PET-OMATPES (a learned potential, grain ang: 16, relaxed ang: 12) run on Σ27(115) Co GB with B_Co at the small-volume site finished: segregation energy normalised per defect = -1.77 eV, excess volume = 0.368 Å